Computed values

At the r²SCAN+rVV10 level, MoF6 adsorbed on a full inhibitor layer of trimethoxy(propyl)silane (bound by Si(nPr)(OMe)3 + H* → SiC5H13O2* + CH4O; 2.8 per nm²) on amorphous SiO$_{2}$ with 4.1 OH per 100 Å² of surface (surface cell area 1.45 nm²) (remark: not checked against measurements; one patch of a glass that a learned potential made; the slab has a lower form) shows a ΔE$_{ads}$ for the molecularly adsorbed state (negative = stable) of -0.32 eV.